* GdCo3Ni2 (P6/mmm): r2SCAN meta-GGA magnetic moment per atom 0.2 Bohr magnetons per atom